According to DFT (r2SCAN), HfTiTaPd (space group P4mm) has a calculated bandgap energy of 0.00 eV.